Calculated properties

Formula	System	Functional	Remark	Hf 4f7/2 BE shift from the substrate signal [eV]
surface-fluorinated monoclinic HfO2(001) bearing 7.6 bridging fluorine atoms per square nanometer	surface Hf atom (bonded to 3 O and 2 F, and to F of the adsorbate; 1.2 Å below the adsorbate-free surface's top heavy atom) beside reacted NF3 (split into NO (with O from the slab, with no bond to the surface) and 3 × F (on Hf)), surface coverage 0.95 nm⁻²	PBEsol ΔSCF on r2SCAN+rVV10 geometries	its lab check passed, but had no case like this; one of several forms of this termination; the surface is metastable, as it has a lower form; other products may be lower; less sure for a transition metal in a compound	0.97